Compound; System; Theory; Mean net Bader charge of La [e]; Mean net Bader charge of Hf [e]; Mean net Bader charge of Zr [e]; Mean net Bader charge of Ta [e]; Mean net Bader charge of O [e]
polar orthorhombic (Pca21) Hf0.5Zr0.5O2 with La on 6.25% of the cation sites and Ta on 6.25% of the cation sites; clamped to the polar phase's (001) plane at 0% biaxial strain, in its own lowest orientation, one quasi-random Hf14Zr14La2Ta2O64 cell; r2SCAN+rVV10; 2.15; 2.73; 2.69; 3.03; -1.35